crystal, space group, method, remark, mixing enthalpy with respect to P-62m HfTiGe and P-62m HfZrGe [meV atom⁻¹]
Hf3ZrTi2Ge3, Amm2, SG4, doubtful: it includes the strain energy of another functional's geometry, 12.16